Computed values

When a Zn atom (neighbours O at 1.93, 1.99, 2.05 and 2.08 Å; H at 1.74 Å; nearest metal Zn at 3.09 Å; 1.74 Å from the defect) at an O vacancy holding two H (charge +1; as two H on metals; the missing O was bonded to 2 In, 1 Ga and 1 Zn; nearest metals In at 2.1 Å, Zn at 2.2 Å, Ga at 2.3 Å, In at 2.7 Å and Zn at 3.1 Å) in amorphous InGaZnO4 is calculated with r²SCAN (remark: a learned potential made the glass; the structure isn't a minimum in HSE06; the isotropic part lacks core polarization; this form is never the stable one in HSE06), the isotropic ⁶⁷Zn hyperfine coupling constant is -51.0 MHz, the smallest-magnitude principal component of the zinc-67 hyperfine interaction is -30.9 MHz, the ⁶⁷Zn hyperfine principal value (intermediate in magnitude) is -54.9 MHz and the principal value of A(⁶⁷Zn) with the largest magnitude is -67.3 MHz.